Cl1 Np1 O1 (No. 166) / r²SCAN+rVV10 / energy above hull: 100 meV/atom / cohesive energy: 6.12 eV/atom / density: 7.55 g/cm³ / formation energy with spin-orbit coupling: -3.027 eV/atom